{"formula": "CsYIn2I2Br4", "sg": "P1", "xc": "r²SCAN", "modulus of rigidity (Hill average) [GPa]": 3.63, "VRH-averaged elastic modulus E [GPa]": 9.40, "frequency of the highest optical mode at Γ in the computed cell [cm-1]": 194.2, "Poisson's ratio from the Hill-averaged bulk and shear moduli": 0.295, "polycrystalline longitudinal elastic wave velocity v_l [km s⁻¹]": 1.734, "speed of sound (shear waves, polycrystal) [km s⁻¹]": 0.936}
{"formula": "MgCu2Ga", "sg": "P4/mmm", "xc": "SevenNet-l3i5 (machine-learned potential)", "remark": "doubtful: it relaxed to a cell whose proportions differ from the given one's by over 8%", "modulus of rigidity (Hill average) [GPa]": 27.31, "VRH-averaged elastic modulus E [GPa]": 74.48, "elastic constant C11 [GPa]": 131.9, "elastic constant C12 [GPa]": 70.88, "elastic constant C13 [GPa]": 79.99, "elastic constant C33 [GPa]": 100.5}
{"formula": "MgCdZnSe3", "sg": "Cm", "xc": "PET-OMAD-S (machine-learned potential)", "modulus of rigidity (Hill average) [GPa]": 17.20, "VRH-averaged elastic modulus E [GPa]": 46.49, "Poisson's ratio from the Hill-averaged bulk and shear moduli": 0.352, "polycrystalline longitudinal elastic wave velocity v_l [km s⁻¹]": 3.968, "speed of sound (shear waves, polycrystal) [km s⁻¹]": 1.898, "θ_D from elastic constants [K]": 216.1}
{"formula": "Hf2GaN", "sg": "P6_3/mmc", "xc": "PET-OMat-S (machine-learned potential)", "modulus of rigidity (Hill average) [GPa]": 94.40, "VRH-averaged elastic modulus E [GPa]": 235.4, "elastic constant C11 [GPa]": 272.4, "elastic constant C12 [GPa]": 84.91, "elastic constant C13 [GPa]": 107.8, "elastic constant C33 [GPa]": 247.4}
{"formula": "Li2GaO2F", "sg": "P-3m1", "xc": "PET-OMAD-S (machine-learned potential)", "modulus of rigidity (Hill average) [GPa]": 65.99, "VRH-averaged elastic modulus E [GPa]": 164.3, "elastic constant C11 [GPa]": 262.1, "elastic constant C12 [GPa]": 77.90, "elastic constant C13 [GPa]": 35.49, "elastic constant C33 [GPa]": 175.1}
{"formula": "Cd4Br3Cl5", "sg": "Pm", "xc": "LDA", "modulus of rigidity (Hill average) [GPa]": 14.65, "VRH-averaged elastic modulus E [GPa]": 38.73, "frequency of the highest optical mode at Γ in the computed cell [cm-1]": 247.8, "formation energy referenced to the R-3m phases of CdBr2 and CdCl2 [meV/atom]": 4.895, "Poisson's ratio from the Hill-averaged bulk and shear moduli": 0.322}
{"formula": "GaAlN2", "sg": "P3m1", "xc": "PET-OMAD-S (machine-learned potential)", "modulus of rigidity (Hill average) [GPa]": 105.6, "VRH-averaged elastic modulus E [GPa]": 267.3, "elastic constant C11 [GPa]": 347.8, "elastic constant C12 [GPa]": 132.0, "elastic constant C13 [GPa]": 95.12, "elastic constant C33 [GPa]": 366.9}
{"formula": "KAlH2", "sg": "Cmcm", "xc": "PET-OMat-S (machine-learned potential)", "modulus of rigidity (Hill average) [GPa]": 11.26, "VRH-averaged elastic modulus E [GPa]": 27.92, "Poisson's ratio from the Hill-averaged bulk and shear moduli": 0.239, "polycrystalline longitudinal elastic wave velocity v_l [km s⁻¹]": 4.796, "speed of sound (shear waves, polycrystal) [km s⁻¹]": 2.807, "θ_D from elastic constants [K]": 342.6}
{"formula": "Ti2MoPd", "sg": "P4/mmm", "xc": "MACE-MPA-0 (machine-learned potential)", "modulus of rigidity (Hill average) [GPa]": 52.92, "VRH-averaged elastic modulus E [GPa]": 142.5, "elastic constant C11 [GPa]": 249.2, "elastic constant C12 [GPa]": 110.6, "elastic constant C13 [GPa]": 106.5, "elastic constant C33 [GPa]": 243.8}
{"formula": "In3GaAl2As6", "sg": "P3m1", "xc": "PET-MAD-S 1.6+D3(BJ) (machine-learned potential)", "modulus of rigidity (Hill average) [GPa]": 31.58, "VRH-averaged elastic modulus E [GPa]": 81.21, "elastic constant C11 [GPa]": 107.4, "elastic constant C12 [GPa]": 46.32, "elastic constant C13 [GPa]": 31.80, "elastic constant C33 [GPa]": 134.4}
{"formula": "SrMg2SnSi", "sg": "I4mm", "xc": "PBEsol", "modulus of rigidity (Hill average) [GPa]": 24.42, "VRH-averaged elastic modulus E [GPa]": 62.50, "elastic constant C11 [GPa]": 84.21, "elastic constant C12 [GPa]": 21.43, "elastic constant C13 [GPa]": 32.28, "elastic constant C33 [GPa]": 86.54}
{"formula": "Pb2Si3C4Ge", "sg": "I-4m2", "xc": "MACE-MPA-0 (machine-learned potential)", "remark": "doubtful: it relaxed to a cell whose proportions differ from the given one's by over 8%", "modulus of rigidity (Hill average) [GPa]": 43.47, "VRH-averaged elastic modulus E [GPa]": 117.4, "elastic constant C11 [GPa]": 207.7, "elastic constant C12 [GPa]": 64.84, "elastic constant C13 [GPa]": 112.4, "elastic constant C33 [GPa]": 184.1}
{"formula": "Hf2Se4IBr3", "sg": "P1", "xc": "rVV10", "modulus of rigidity (Hill average) [GPa]": 12.33, "VRH-averaged elastic modulus E [GPa]": 31.65, "frequency of the highest optical mode at Γ in the computed cell [cm-1]": 288.8, "formation energy referenced to the C2/m phases of HfSe2I2 and HfSe2Br2 [meV/atom]": 5.886, "Poisson's ratio from the Hill-averaged bulk and shear moduli": 0.283}
{"formula": "HgMg4SSe4", "sg": "R3m", "xc": "PET-OMAD-S (machine-learned potential)", "modulus of rigidity (Hill average) [GPa]": 12.45, "VRH-averaged elastic modulus E [GPa]": 34.39, "elastic constant C11 [GPa]": 69.82, "elastic constant C12 [GPa]": 40.27, "elastic constant C13 [GPa]": 34.40, "elastic constant C33 [GPa]": 75.05}
{"formula": "Ba2SnO4", "sg": "Pbam", "xc": "PET-OMat-S (machine-learned potential)", "modulus of rigidity (Hill average) [GPa]": 36.42, "VRH-averaged elastic modulus E [GPa]": 96.08, "Poisson's ratio from the Hill-averaged bulk and shear moduli": 0.319, "polycrystalline longitudinal elastic wave velocity v_l [km s⁻¹]": 4.714, "speed of sound (shear waves, polycrystal) [km s⁻¹]": 2.430, "θ_D from elastic constants [K]": 311.5}
{"formula": "SrIr3Ga2", "sg": "P6/mmm", "xc": "PET-OMAD-S (machine-learned potential)", "modulus of rigidity (Hill average) [GPa]": 77.63, "VRH-averaged elastic modulus E [GPa]": 201.1, "elastic constant C11 [GPa]": 247.7, "elastic constant C12 [GPa]": 92.92, "elastic constant C13 [GPa]": 128.4, "elastic constant C33 [GPa]": 294.4}
{"formula": "Cs2SrCaBr6", "sg": "Fm-3m", "xc": "MACE-MPA-0 (machine-learned potential)", "modulus of rigidity (Hill average) [GPa]": 9.04, "VRH-averaged elastic modulus E [GPa]": 23.39, "elastic constant C11 [GPa]": 41.71, "elastic constant C12 [GPa]": 7.44, "elastic constant C44 [GPa]": 5.72, "Poisson's ratio from the Hill-averaged bulk and shear moduli": 0.293}
{"formula": "Ga2Ge2O7", "sg": "Fd-3m", "xc": "MACE-MPA-0 (machine-learned potential)", "modulus of rigidity (Hill average) [GPa]": 45.41, "VRH-averaged elastic modulus E [GPa]": 125.6, "elastic constant C11 [GPa]": 391.8, "elastic constant C12 [GPa]": 71.42, "elastic constant C44 [GPa]": 12.24, "frequency of the highest optical mode at Γ in the computed cell [cm-1]": 813.9}
{"formula": "NaNbO2", "sg": "R3m", "xc": "PET-OMat-S (machine-learned potential)", "modulus of rigidity (Hill average) [GPa]": 92.72, "VRH-averaged elastic modulus E [GPa]": 229.7, "elastic constant C11 [GPa]": 350.4, "elastic constant C12 [GPa]": 89.52, "elastic constant C13 [GPa]": 34.89, "elastic constant C33 [GPa]": 309.6}
{"formula": "ScHf2Rh3", "sg": "P4/mmm", "xc": "PET-OMAD-S (machine-learned potential)", "remark": "doubtful: it relaxed to a cell whose proportions differ from the given one's by over 8%", "modulus of rigidity (Hill average) [GPa]": 28.68, "VRH-averaged elastic modulus E [GPa]": 81.13, "elastic constant C11 [GPa]": 171.6, "elastic constant C12 [GPa]": 152.8, "elastic constant C13 [GPa]": 151.7, "elastic constant C33 [GPa]": 166.5}
{"formula": "ScRh2PtB", "sg": "P4/mmm", "xc": "PET-OMat-S (machine-learned potential)", "modulus of rigidity (Hill average) [GPa]": 77.55, "VRH-averaged elastic modulus E [GPa]": 205.4, "elastic constant C11 [GPa]": 332.9, "elastic constant C12 [GPa]": 127.7, "elastic constant C13 [GPa]": 114.4, "elastic constant C33 [GPa]": 377.4}
{"formula": "Na2LiTaS4", "sg": "P-42m", "xc": "LDA", "modulus of rigidity (Hill average) [GPa]": 4.38, "VRH-averaged elastic modulus E [GPa]": 11.60, "elastic constant C11 [GPa]": 28.22, "elastic constant C12 [GPa]": 2.79, "elastic constant C13 [GPa]": 2.06}
{"formula": "CdHg3ZnSe5", "sg": "Imm2", "xc": "PET-OMAD-S (machine-learned potential)", "modulus of rigidity (Hill average) [GPa]": 15.79, "VRH-averaged elastic modulus E [GPa]": 43.07, "Poisson's ratio from the Hill-averaged bulk and shear moduli": 0.363, "polycrystalline longitudinal elastic wave velocity v_l [km s⁻¹]": 3.209, "speed of sound (shear waves, polycrystal) [km s⁻¹]": 1.486, "θ_D from elastic constants [K]": 165.6}
{"formula": "TaRuIrAl", "sg": "Pmmm", "xc": "PET-OMat-S (machine-learned potential)", "modulus of rigidity (Hill average) [GPa]": 99.09, "VRH-averaged elastic modulus E [GPa]": 260.6, "Poisson's ratio from the Hill-averaged bulk and shear moduli": 0.315, "polycrystalline longitudinal elastic wave velocity v_l [km s⁻¹]": 5.155, "speed of sound (shear waves, polycrystal) [km s⁻¹]": 2.681, "θ_D from elastic constants [K]": 361.4}
{"formula": "LaCu4In", "sg": "F-43m", "xc": "SevenNet-0 (machine-learned potential)", "modulus of rigidity (Hill average) [GPa]": 18.39, "VRH-averaged elastic modulus E [GPa]": 51.90, "elastic constant C11 [GPa]": 118.4, "elastic constant C12 [GPa]": 87.14, "elastic constant C44 [GPa]": 20.50, "Poisson's ratio from the Hill-averaged bulk and shear moduli": 0.411}
{"formula": "Ga4BP5", "sg": "I-4", "xc": "PET-MAD-S 1.6 (machine-learned potential)", "modulus of rigidity (Hill average) [GPa]": 63.95, "VRH-averaged elastic modulus E [GPa]": 155.4, "elastic constant C11 [GPa]": 162.1, "elastic constant C12 [GPa]": 47.67, "elastic constant C13 [GPa]": 60.99, "elastic constant C33 [GPa]": 153.9}
{"formula": "Y2ZnAl3", "sg": "P3m1", "xc": "PET-OMAD-S (machine-learned potential)", "modulus of rigidity (Hill average) [GPa]": 55.69, "VRH-averaged elastic modulus E [GPa]": 133.0, "elastic constant C11 [GPa]": 153.8, "elastic constant C12 [GPa]": 42.17, "elastic constant C13 [GPa]": 43.72, "elastic constant C33 [GPa]": 98.81}
{"formula": "TiSnPtSe6", "sg": "Cm", "xc": "rVV10", "modulus of rigidity (Hill average) [GPa]": 18.22, "VRH-averaged elastic modulus E [GPa]": 47.23, "Poisson's ratio from the Hill-averaged bulk and shear moduli": 0.296}
{"formula": "KGeBi", "sg": "R3m", "xc": "PBEsol", "modulus of rigidity (Hill average) [GPa]": 15.39, "VRH-averaged elastic modulus E [GPa]": 38.25, "elastic constant C11 [GPa]": 53.24, "elastic constant C12 [GPa]": 16.44, "elastic constant C13 [GPa]": 11.84, "elastic constant C33 [GPa]": 39.33}
{"formula": "ScZn3AlO6", "sg": "R3m", "xc": "MACE-MPA-0 (machine-learned potential)", "modulus of rigidity (Hill average) [GPa]": 55.67, "VRH-averaged elastic modulus E [GPa]": 149.4, "elastic constant C11 [GPa]": 243.2, "elastic constant C12 [GPa]": 122.3, "elastic constant C13 [GPa]": 105.8, "elastic constant C33 [GPa]": 265.7}
{"formula": "Li2SrSe2", "sg": "P-3m1", "xc": "PET-OMat-S (machine-learned potential)", "modulus of rigidity (Hill average) [GPa]": 25.94, "VRH-averaged elastic modulus E [GPa]": 63.00, "elastic constant C11 [GPa]": 69.27, "elastic constant C12 [GPa]": 20.18, "elastic constant C13 [GPa]": 19.04, "elastic constant C33 [GPa]": 75.76}
{"formula": "LuTaS4", "sg": "P2/c", "xc": "MACE-MPA-0 (machine-learned potential)", "modulus of rigidity (Hill average) [GPa]": 17.15, "VRH-averaged elastic modulus E [GPa]": 47.52, "Poisson's ratio from the Hill-averaged bulk and shear moduli": 0.385, "polycrystalline longitudinal elastic wave velocity v_l [km s⁻¹]": 3.820, "speed of sound (shear waves, polycrystal) [km s⁻¹]": 1.651, "θ_D from elastic constants [K]": 200.3}